| compound | symmetry | system | method | result |
|---|---|---|---|---|
| (110) CoKRb₂H₆ surface | Fm3̄m | film thickness 11.7 Å | HSE06 | calculated energy band gap 3.03 eV |
| PbSnGe₁₀S₂Se₁₀ | Cm | - | SCAN+rVV10 | energy of mixing ΔE_mix (reference states: SnGe₅SSe₅ and PbGe₅SSe₅, both in space group Pm) 0.298 meV/atom |